Within r2SCAN+rVV10, wurtzite AlN with Ca on 16.7% of the cation sites and Ti on 16.7% of the cation sites ((0001) film at +2% biaxial strain, one quasi-random Al32Ca8Ti8N48 cell, uniform polarization reversal through the layered hexagonal structure) (remark: this method missed its lab check; real films switch at far lower fields) is found to have an Ec,int from the path's maximum slope, forward direction of 22.7 MV/cm and a theoretical intrinsic coercivity from the steepest slope of the polarization-reversal path, backward of 20.9 MV/cm.
w-AlN:Y with Y at 33.3% of cation sites ((0001) film, -2% biaxial strain, Al32Y16N48 SQS cell, homogeneous polarization switching via the h-BN-like structure) was studied in PBEsol (remark: the same calculation in r2SCAN+rVV10 missed its lab check; real films switch at far lower fields), where its Ec,int from the path's maximum slope, forward direction equals 35.7 MV/cm and its theoretical intrinsic coercivity from the steepest slope of the polarization-reversal path, backward equals 35.8 MV/cm.
Within r²SCAN, Sc-doped polar orthorhombic (Pca2_1) ZrO2 with Sc on 6.25% of cation sites, compensating vacancies on 1.56% and uncompensated vacancies on 3.12% of the O sites (σ = 0, Zr30Sc2O61 SQS (one configuration), homogeneous P reversal through P4_2/nmc) (remark: the same calculation in r2SCAN+rVV10 missed its lab check; probably an upper bound; real films switch at far lower fields) is found to have an Ec,int from the path's maximum slope, forward direction of 7.1 MV/cm and a theoretical intrinsic coercivity from the steepest slope of the polarization-reversal path, backward of 6.6 MV/cm.
Within r²SCAN, vacancy-compensated Zn-doped Pca2₁ ZrO2, Zn on 3.12% of cation sites and vacancies on 1.56% of O sites (biaxially strained (0%) (111) film, single Zr31ZnO63 SQS, coherent polarization reversal through the tetragonal structure) (remark: the same calculation in r2SCAN+rVV10 missed its lab check; real films switch at far lower fields) is found to have an Ec,int from the path's maximum slope, forward direction of 8.0 MV/cm and a theoretical intrinsic coercivity from the steepest slope of the polarization-reversal path, backward of 6.6 MV/cm.
Within LDA, polar orthorhombic (Pca21) ZrO2 with Ba on 6.25% of the cation sites and Nb on 12.5% of the cation sites (σ = 0, Zr26Nb4Ba2O64 SQS (one configuration), homogeneous P reversal through P4_2/nmc) (remark: the same calculation in r2SCAN+rVV10 missed its lab check; real films switch at far lower fields) is found to have an Ec,int from the path's maximum slope, forward direction of 11.3 MV/cm and a theoretical intrinsic coercivity from the steepest slope of the polarization-reversal path, backward of 11.4 MV/cm.
vacancy-compensated Sr-doped Pca2₁ HfO2, Sr on 6.25% of cation sites and vacancies on 3.12% of O sites ((001) epitaxial film, biaxial strain of 0%, alloy modelled by one Hf30Sr2O62 SQS, spatially uniform switching where the spacer layers turn polar and the polar layers turn into spacers) was studied in r²SCAN (remark: the same calculation in r2SCAN+rVV10 missed its lab check; real films switch at far lower fields), where its Ec,int from the path's maximum slope, forward direction equals 9.0 MV/cm and its theoretical intrinsic coercivity from the steepest slope of the polarization-reversal path, backward equals 5.5 MV/cm.
Within r2SCAN+rVV10, polar orthorhombic (Pca21) ZrO2 with Al on 6.25% of the cation sites and Ta on 6.25% of the cation sites (biaxially strained (0%) (001) film, single Zr28Al2Ta2O64 SQS, coherent polarization reversal through the tetragonal structure) (remark: this method missed its lab check; real films switch at far lower fields) is found to have an Ec,int from the path's maximum slope, forward direction of 7.4 MV/cm and a theoretical intrinsic coercivity from the steepest slope of the polarization-reversal path, backward of 8.4 MV/cm.
Within r2SCAN+rVV10, wurtzite AlN with Zn on 4.17% of the cation sites and O on 4.17% of the anion sites (stress-free, one quasi-random Al46Zn2N46O2 cell, uniform polarization reversal through the layered hexagonal structure) (remark: this method missed its lab check; real films switch at far lower fields) is found to have an Ec,int from the path's maximum slope, forward direction of 31.3 MV/cm and a theoretical intrinsic coercivity from the steepest slope of the polarization-reversal path, backward of 31.4 MV/cm.
Within r2SCAN+rVV10, calcium- and germanium-codoped wurtzite AlN, with 16.7% and 16.7% of cation sites occupied, respectively (0 GPa, one Al32Ca8Ge8N48 quasirandom supercell, spatially uniform +P to −P switching through P6_3/mmc) (remark: this method missed its lab check; real films switch at far lower fields) is found to have an Ec,int from the path's maximum slope, forward direction of 36.4 MV/cm and a theoretical intrinsic coercivity from the steepest slope of the polarization-reversal path, backward of 35.3 MV/cm.
polar orthorhombic (Pca21) HfO2 with Ce on 12.5% of the cation sites (uniform cation-plane-crossing switching path through Pbcm (oxygen crosses), (111) film, ε_biax = 0%, one quasirandom Hf28Ce4O64 cell) was studied in PBEsol (remark: the same calculation in r2SCAN+rVV10 missed its lab check; real films switch at far lower fields), where its Ec,int from the path's maximum slope, forward direction equals 16.8 MV/cm and its theoretical intrinsic coercivity from the steepest slope of the polarization-reversal path, backward equals 16.8 MV/cm.
polar orthorhombic (Pca21) HfO2 with N on 3.12% of the anion sites and compensating vacancies on 1.56% of the O sites ((111) film at +2% biaxial strain, Hf32O61N2 cell, uniform polarization reversal with the polar and spacer layers swapping roles) was studied in LDA (remark: the same calculation in r2SCAN+rVV10 missed its lab check; another path to the same state is lower; real films switch at far lower fields), where its Ec,int from the path's maximum slope, forward direction equals 19.2 MV/cm and its theoretical intrinsic coercivity from the steepest slope of the polarization-reversal path, backward equals 17.3 MV/cm.
polar orthorhombic (Pca21) ZrO2 with Ti on 12.5% of the cation sites ((111) film at 0% biaxial strain, one quasi-random Zr28Ti4O64 cell, uniform polarization reversal through the tetragonal structure) was studied in LDA (remark: the same calculation in r2SCAN+rVV10 missed its lab check; real films switch at far lower fields), where its Ec,int from the path's maximum slope, forward direction equals 8.5 MV/cm and its theoretical intrinsic coercivity from the steepest slope of the polarization-reversal path, backward equals 11.2 MV/cm.
polar orthorhombic (Pca21) HfO2 with Ti on 6.25% of the cation sites (uniform cation-plane-crossing switching path through Pbcm (oxygen crosses), (001) film, ε_biax = +2%, one quasirandom Hf30Ti2O64 cell) was studied in LDA (remark: the same calculation in r2SCAN+rVV10 missed its lab check; real films switch at far lower fields), where its Ec,int from the path's maximum slope, forward direction equals 16.3 MV/cm and its theoretical intrinsic coercivity from the steepest slope of the polarization-reversal path, backward equals 16.2 MV/cm.
Within LDA, vacancy-compensated Ca-doped Pca2₁ HfO2, Ca on 6.25% of cation sites and vacancies on 3.12% of O sites (uniform cation-plane-crossing switching path through Pbcm (oxygen crosses), (001) film, ε_biax = -2%, one quasirandom Hf30Ca2O62 cell) (remark: the same calculation in r2SCAN+rVV10 missed its lab check; real films switch at far lower fields) is found to have an Ec,int from the path's maximum slope, forward direction of 22.6 MV/cm and a theoretical intrinsic coercivity from the steepest slope of the polarization-reversal path, backward of 22.8 MV/cm.
polar orthorhombic (Pca21) HfO2 with In on 6.25% of the cation sites and compensating vacancies on 1.56% of the O sites ((111) film at 0% biaxial strain, one quasi-random Hf30In2O63 cell, uniform polarization reversal through the tetragonal structure) was studied in LDA (remark: the same calculation in r2SCAN+rVV10 missed its lab check; real films switch at far lower fields), where its Ec,int from the path's maximum slope, forward direction equals 15.3 MV/cm and its theoretical intrinsic coercivity from the steepest slope of the polarization-reversal path, backward equals 15.6 MV/cm.
Within LDA, vacancy-compensated Er-doped Pca2₁ ZrO2, Er on 6.25% of cation sites and vacancies on 1.56% of O sites (uniform cation-plane-crossing switching path through Pbcm (oxygen crosses), (001) film, ε_biax = 0%, one quasirandom Zr30Er2O63 cell) (remark: the same calculation in r2SCAN+rVV10 missed its lab check; real films switch at far lower fields) is found to have an Ec,int from the path's maximum slope, forward direction of 16.5 MV/cm and a theoretical intrinsic coercivity from the steepest slope of the polarization-reversal path, backward of 15.3 MV/cm.